First-principles data

compound & symmetry & theory & density of states N(E) averaged over approximately E_F ± 0.2 eV [states/eV per atom] & ⟨v_F⟩ [10⁵ m/s] \\
\hline
NbAl2 & I4/mmm, no. 139 & GGA-PBE & 0.722 & 4.467 \\